Computed values

compound & space group & system & theory & remark & result \\
\hline
copper selenophosphate & I$\bar{4}$2m & interstitial hydrogen, under the most favorable growth conditions for the defect & r2SCAN with HSE06 band edges & - & formation energy with Fermi level at valence band top (charge +1) 1.25 eV; formation energy with Fermi level at valence band top (charge -1) 2.18 eV \\
In2Ge2O7 & Fd-3m & interstitial H, in the growth that favours it most & r2SCAN with HSE06 band edges & - & formation energy with Fermi level in mid gap -0.03 eV \\
Hg$_2$Sn$_3$S$_8$ & C2/m & - & r2SCAN+rVV10 & - & exfoliation energy 22.7 meV/Å²; exfoliation energy 86 meV/atom; layer ionisation energy 6.36 eV \\
maricite-type AgMgVO$_4$ & - & oxygen vacancy, 4c site (0.38, 0.25, 0.71) & r2SCAN with HSE06 band edges & further charges may be stable & unpaired electrons (charge +2) 0.00; unpaired electrons (charge +1) 1; unpaired electrons (charge 0) 0.00; unpaired electrons (charge -1) 1 \\
CeSb2 & Cmce & (110) surface, ending in CeSb2 over CeSb2 & r2SCAN+rVV10 & - & surface energy 0.94 J/m2 \\
half-Heusler HfRhSb & F-43m & (100) surface, ending in half a plane of Rh over HfSb, from the bulk band edges & HSE06 & - & electron affinity 2.87 eV \\
neptunium(III) iodide & Cmcm & (041) surface plane, outermost layer I, subsurface I, I, Np and I & r2SCAN+rVV10 & - & surface energy 0.17 J/m2 \\
hafnium orthosilicate & I4$_1$/amd & pair made of a hafnium vacancy and interstitial hydrogen & r2SCAN & the host may rearrange around v_Hf–H_i(+2); the host may rearrange around v_Hf–H_i(+1) & transition level above valence band (+2/+1) -0.18 eV \\